Simulation summary

- V_Si near the SiO<sub>2</sub>/Si(111) interface, 0.9 Å from interface 1 into the Si, bonds to 1 O and 3 Si: HISS (remark: one site in one model; includes a wider rearrangement of the stack; the carrier is trapped on other atoms nearby; its rebonding leaves an atom further out short of a bond; a broken-symmetry spin state; the same calculation in HSE06 missed its lab check) thermodynamic transition level ε(0/-1) relative to the Si valence band maximum 1.26 eV